Computed values

HSE06 hybrid DFT predicts that a free-standing 2D crystal of zirconium selenide ZrSe2 has a calculated min. direct gap of 1.869 eV.

DFT (PBEsol) gives the Ni-Cu-Al compound Ni3Cu3Al2 (R-3m, no. 166) (remark: doubtful: it includes the strain energy of another functional's geometry) an enthalpy of formation of -0.3 eV per atom.